Compound & Symmetry & Method & Remark & Result \\
\hline
monoclinic Pb6Se5 & C2/m & r²SCAN+rVV10 & has imaginary modes & frequency of the most unstable phonon mode -17 cm⁻¹ \\
orthorhombic SrO2 & Immm & r2SCAN meta-GGA & has imaginary modes & frequency of the most unstable phonon mode -14 cm⁻¹; highest lattice vibrational frequency 883 cm⁻¹ \\
rhombohedral CaIn2As2O7 & R32 & r2SCAN meta-GGA & has imaginary modes & frequency of the most unstable phonon mode -56 cm⁻¹; highest lattice vibrational frequency 887 cm⁻¹; highest LO phonon frequency at Γ 887 cm⁻¹ \\
rhombohedral YBi(BO3)2 & R-3 & r2SCAN meta-GGA & has imaginary modes & frequency of the most unstable phonon mode -33 cm⁻¹; highest lattice vibrational frequency 1345 cm⁻¹; highest LO phonon frequency at Γ 1345 cm⁻¹ \\
orthorhombic SrLaAgSe2S & Cmcm & r²SCAN+rVV10 & has imaginary modes & frequency of the most unstable phonon mode -8 cm⁻¹; highest lattice vibrational frequency 263 cm⁻¹; highest LO phonon frequency at Γ 256 cm⁻¹ \\
orthorhombic Ca2Bi2O7 & Imma & r2SCAN meta-GGA & has imaginary modes & frequency of the most unstable phonon mode -102 cm⁻¹; highest lattice vibrational frequency 748 cm⁻¹ \\
triclinic AgAuF5 & P-1 & r2SCAN meta-GGA & has imaginary modes & frequency of the most unstable phonon mode -21 cm⁻¹; highest lattice vibrational frequency 617 cm⁻¹; highest LO phonon frequency at Γ 617 cm⁻¹ \\
TiMoN2 & P4/mmm & r2SCAN meta-GGA & has imaginary modes & frequency of the most unstable phonon mode -272 cm⁻¹; highest lattice vibrational frequency 631 cm⁻¹ \\